First-principles data

HSE06+D3 run on Cu4Ge2HI4Br in P-3m1 finished: computed least direct gap = 0.21 eV, computed band gap with spin-orbit coupling = 0.00 eV, density = 5.56 g/cm³, energy above competing phases = 33 meV/atom
r2SCAN+U run on monoclinic La2NiMnO6, (11-2) surface finished: ionization potential = 5.91 eV
HSE run on SrSn2P2 in R-3m finished: energy of formation = -0.55 eV per atom
r²SCAN run on Ta3B2 in P4/mbm, (301) surface finished: surface energy = 3.54 J/m²
r2SCAN, harmonic run on α-P3N5 in C2/c finished: lowest optical phonon at Γ (negative if imaginary) by r2SCAN = 58 cm⁻¹, highest phonon at Γ without the LO shift by r2SCAN = 1406 cm⁻¹, lowest phonon among the waves that double the cell (negative if imaginary) by r2SCAN = 50 cm⁻¹, most imaginary phonon (negative, or 0 if there is none) by r2SCAN = 0 cm⁻¹, top of the phonon spectrum by r2SCAN = 1537 cm⁻¹, mean phonon frequency by r2SCAN = 640 cm⁻¹
r2SCAN+U run on Ni4TaNb3Sb4O24 in P1 finished: bulk modulus = 165 GPa
r²SCAN run on Ni2TaAl in Fm-3m finished: resistivity at 300 K of a square wire 8 nm wide in r2SCAN = 72.4 μΩ cm
r²SCAN run on Ba4Bi3O11 in Amm2 finished: computed band gap = 0.00 eV
r2SCAN+rVV10 run on PbSn9O20 in P2/m finished: net moment = 0.00 μB per atom
HSEsol run on Rb4LiSn8TeI3Cl16 in P1 finished: computed band gap = 2.89 eV
r²SCAN run on α2-Ti3Ga finished: density = 5.48 g/cm³, energy above competing phases = -1 meV/atom, cohesive energy = 4.57 eV/atom, states at Fermi level = 0.60 per eV per atom
r2SCAN+rVV10 run on MgAl2Te4 in I-4 finished: lattice thermal conductivity in its best direction at 300 K by the Boltzmann equation in r2SCAN = 6.09 W/(m K)
r²SCAN run on Sr2LaAlGe2O9 in C2/c finished: shear modulus = 43 GPa, Young's modulus = 108 GPa
r2SCAN+rVV10 run on CdIn2PbP4 in I-4, (100) surface finished: ionization potential = 4.91 eV
r²SCAN run on alpha-Zr5Si4, (210) surface finished: work function = 3.75 eV
r²SCAN run on Sr2AlSn3 in R3m finished: net moment = 0.00 μB per atom
r²SCAN run on Li2Zr3N4 in R-3m finished: energy of formation = -1.58 eV per atom
r²SCAN run on Mn2NiGa2B2 in P2/m finished: density = 7.44 g/cm³, energy above competing phases = 161 meV/atom, cohesive energy = 4.43 eV/atom, states at Fermi level = 0.25 per eV per atom
GGA-PBEsol run on In2Ti9N8 in R-3m finished: net moment = 0.00 μB per atom
AMSET without the carriers' screening of phonons (r2SCAN's bands fitted to HSE06's, with spin-orbit coupling) run on Cu2HgSiTe4 in I-42m, temperature: 600, bands: hse06, carriers: electrons, doping: 19 finished: rate at which polar phonons scatter electrons in the pure crystal at 600 K = 34.5 per ps, Seebeck coefficient with 10¹⁹ electrons per cm³ at 600 K by AMSET = -256 μV/K
HSE run on ZnBe4Te5 in R3m, temperature: 300 finished: lattice thermal conductivity along c at 300 K by the Boltzmann equation in HSE06 = 15.43 W/(m K)
r2SCAN+rVV10 run on As2O2S in P1 finished: shear modulus = 7 GPa, Young's modulus = 18 GPa
HSE run on LiCu5HfWTe8 in Imm2 finished: energy of formation = -0.41 eV per atom
Meep, on r2SCAN with the gap of HSE06 run on K3Y2ScS6 in C2/m finished: wire-grid extinction ratio at 193 nm = 39.5 dB, wire-grid transmittance at 193 nm = 28 %
a learned potential, harmonic, on a structure that the potential relaxed and DFT didn't run on Sr4Ga11Si12 in Pm-3n, element: Sr finished: lowest optical phonon at Γ (negative if imaginary) by a learned potential = 28 cm⁻¹, highest phonon at Γ without the LO shift by a learned potential = 422 cm⁻¹, lowest phonon among the waves that double the cell (negative if imaginary) by a learned potential = 22 cm⁻¹, most imaginary phonon (negative, or 0 if there is none) by a learned potential = 0 cm⁻¹, top of the phonon spectrum by a learned potential = 423 cm⁻¹, mean phonon frequency by a learned potential = 190 cm⁻¹
r2SCAN+rVV10 run on BeCd2ZnAs8 in P-1, (100) surface finished: surface energy = 0.52 J/m²
r2SCAN+rVV10 run on Zn5Te4Se in P3m1, (01-11) surface (remark: perhaps lowered by a distortion) finished: surface energy = 0.47 J/m²
r²SCAN run on Cu3Zn2Ga in P4/mmm finished: volume = 12.7 Å³ per atom
HSE06 with spin-orbit coupling where it matters, over all directions run on Hg3V2O6 in P-1, carriers: electrons finished: mean electron mass = 0.63 electron masses
r2SCAN+rVV10 run on fully lithiated graphite (LiC6) finished: shear modulus = 130 GPa, Young's modulus = 310 GPa
r2SCAN+rVV10 run on BeAlAsSe in R3m finished: bulk modulus = 76 GPa
HSE06+D3 run on TiS2 in P6_3/mmc finished: computed least direct gap = 1.44 eV, density = 3.39 g/cm³, energy above competing phases = 166 meV/atom [measured: TiS2 (P-3m1): density = 3.22 g/cm³ (approximate)]